Computed values

- tetragonal Zn$_2$Al [I4/mmm, No. 139], (103)-oriented surface, slab: large: DFT-r2SCAN Cl adsorption energy (r2SCAN) -1.28 eV, ΔE$_{ads}$(OH) at the r²SCAN level -1.16 eV, E$_{ads}$(Cl) − E$_{ads}$(OH) (r²SCAN) -0.12 eV
- trigonal Mg$_{32}$InBi$_{26}$ [P$\bar{3}$1m, No. 162], (0001)-oriented surface, slab: large: DFT-r2SCAN Cl adsorption energy (r2SCAN) -1.25 eV
- rhombohedral Ti$_8$Ga$_2$C$_4$Bi$_3$ [R3m, No. 160], (0001)-oriented surface, slab: large: DFT-r2SCAN Cl adsorption energy (r2SCAN) -1.22 eV, ΔE$_{ads}$(OH) at the r²SCAN level -2.10 eV, E$_{ads}$(Cl) − E$_{ads}$(OH) (r²SCAN) 0.88 eV
- tetragonal AlNbTe [P4/nmm, No. 129], (001)-oriented surface, slab: large: DFT-r2SCAN Cl adsorption energy (r2SCAN) -0.36 eV
- Ni8Al7Sn2 [P-3m1], (0001) surface, slab: large: DFT-r2SCAN Cl adsorption energy (r2SCAN) -0.41 eV
- MgCu2Be3 [P6/mmm], (10-10) surface, slab: large: DFT-r2SCAN Cl adsorption energy (r2SCAN) -2.36 eV, ΔE$_{ads}$(OH) at the r²SCAN level -2.15 eV, E$_{ads}$(Cl) − E$_{ads}$(OH) (r²SCAN) -0.21 eV
- trigonal Hf$_2$CS$_2$ [P$\bar{3}$m1, No. 164], (0001)-oriented surface, slab: large: DFT-r2SCAN Cl adsorption energy (r2SCAN) 1.22 eV
- cubic Ni$_4$Al$_3$Ge [Im$\bar{3}$m, No. 229], (110)-oriented surface, slab: large: DFT-r2SCAN Cl adsorption energy (r2SCAN) -1.04 eV, ΔE$_{ads}$(OH) at the r²SCAN level -0.70 eV, E$_{ads}$(Cl) − E$_{ads}$(OH) (r²SCAN) -0.34 eV
- trigonal Mg$_{13}$Cu$_{15}$Be$_5$ [P3m1, No. 156], (0001)-oriented surface, slab: large: DFT-r2SCAN Cl adsorption energy (r2SCAN) -1.98 eV, ΔE$_{ads}$(OH) at the r²SCAN level -1.90 eV, E$_{ads}$(Cl) − E$_{ads}$(OH) (r²SCAN) -0.09 eV
- cubic Laves phase CuBe$_2$, (110)-oriented surface, slab: large: DFT-r2SCAN Cl adsorption energy (r2SCAN) -1.86 eV, ΔE$_{ads}$(OH) at the r²SCAN level -1.72 eV, E$_{ads}$(Cl) − E$_{ads}$(OH) (r²SCAN) -0.14 eV
- rhombohedral CuBe$_3$ [R3m, No. 160], slab: large: DFT-r2SCAN Cl adsorption energy (r2SCAN) -1.97 eV, ΔE$_{ads}$(OH) at the r²SCAN level -2.40 eV, E$_{ads}$(Cl) − E$_{ads}$(OH) (r²SCAN) 0.43 eV
- trigonal Ti$_3$GaAlC$_2$ [P3m1, No. 156], (0001)-oriented surface, slab: large: DFT-r2SCAN Cl adsorption energy (r2SCAN) -1.42 eV, ΔE$_{ads}$(OH) at the r²SCAN level -1.26 eV, E$_{ads}$(Cl) − E$_{ads}$(OH) (r²SCAN) -0.16 eV
- Ti2PbN [P63/mmc], (0001) surface: DFT-r2SCAN Cl adsorption energy (r2SCAN) -3.50 eV
- hexagonal Mg$_3$Ti$_2$C [P6$_3$/mmc, No. 194], (0001)-oriented surface, slab: large: DFT-r2SCAN Cl adsorption energy (r2SCAN) -2.29 eV, ΔE$_{ads}$(OH) at the r²SCAN level -2.08 eV, E$_{ads}$(Cl) − E$_{ads}$(OH) (r²SCAN) -0.21 eV
- tetragonal Mg$_2$Zr$_3$Zn$_2$ [I4/mmm, No. 139], (001)-oriented surface: DFT-r2SCAN Cl adsorption energy (r2SCAN) -2.16 eV, ΔE$_{ads}$(OH) at the r²SCAN level -1.48 eV, E$_{ads}$(Cl) − E$_{ads}$(OH) (r²SCAN) -0.68 eV